orthorhombic TiW3 (Immm, orthorhombic) by HSEsol → calculated electronic band gap 0.0 eV
orthorhombic Ga6P3As2Sb (Pmm2, orthorhombic), Va_Ga[0] center (site 1 of 6), 24-atom cell, μi = μi(pure element) by PET-OMat-S (machine-learned potential) → formation energy E_f 3.0 eV
PdCuAl2 (Fm-3m), (110) surface, 12.7 Å film by r2SCAN meta-GGA → workfunction 4.8 eV
YAu2In, (110) film, ≈7 Å thick, Au → Cu substitution at the outermost Au sites by HISS → calculated electronic band gap 0.0 eV
hexagonal LaHfAu2Ga2 (P-6m2, hexagonal), (11-20) slab, 6.7 Å thick film by HSE06 hybrid DFT → workfunction 4.0 eV
orthorhombic CrMnSb2O8 (Cmmm, orthorhombic), (100) slab, 9.6 Å thick film by r2SCAN meta-GGA (remark: not the ground state) → average nearest-neighbour interatomic distance 1.947 Å, height difference between the highest and lowest nuclei in the film 8.684 Å, smallest interatomic separation 1.827 Å
BaSrCuO3 (C2/c) by DFT (PBEsol) (remark: doubtful: it relaxed to a cell whose proportions differ from the given one's by over 8%) → mean density of states in a window of roughly ±0.4 eV centred on EF 0.134 states/eV per atom, ΔH_mix relative to Ba2CuO3 (Immm) and Sr2CuO3 (Immm) 21.92 meV/atom
trigonal molybdenum phosphide (P3m1, trigonal), Cu_Mo center, substituted fraction x = 1/18 by HSE06 hybrid DFT → mean density of states in a window of roughly ±0.4 eV centred on EF 0.282 states/eV per atom